Simulation summary

We ran ωB97M-V//ωB97X-D3(BJ) on the reactant complex of the gas-phase oxidative addition Rh(hfac)(CO) + CH3OH → RhH(CH3O)(hfac)(CO) (singlet; hfac: hexafluoroacetylacetonate) (remark: not checked against measurements) and found that its 298 K enthalpy referenced to the isolated reactants is -120.9 kJ mol⁻¹. We ran r²SCAN on an unsupported 1.75-nm-thick nanosheet with (110) faces, made of hafnium mononitride (HfN) (Fm-3m, cubic) (thickness of 11 atomic planes) (remark: this method missed its lab check on elements' work functions; magnetic here, unlike the bulk, perhaps spuriously) and found that its Φ is 3.83 eV. When a surface Al atom (bonded to 3 N, and to N of the adsorbate; level with the adsorbate-free surface's top heavy atom; Al-N 1.85 to 1.97 Å, Al-adsorbate N 1.95 Å) beside reacted Ta(NMe2)5 (split into C8H24N4Ta (on Al and N) and C2H6N (on Al)) on bare AlN(10-10) (coverage 0.59 per nm²) is calculated with HSE06 ΔSCF on r²SCAN+rVV10 geometries (remark: its lab check passed, but had no case like this; other products may be lower), the Al 2p3/2 core-level shift with respect to the substrate line is 1.11 eV. When an O atom (bonded to 4 Ga at 1.82 to 2.24 Å) in non-crystalline Ga-Zn oxide of metal composition Ga:Zn = 2:1 (quenched, defect-free, sample ID 5) is calculated with r²SCAN (remark: such values missed their lab check; a learned potential made the glass), the electric quadrupole coupling constant C_Q of the O-17 nucleus is 3.16 MHz and the quadrupole asymmetry parameter η is 0.45.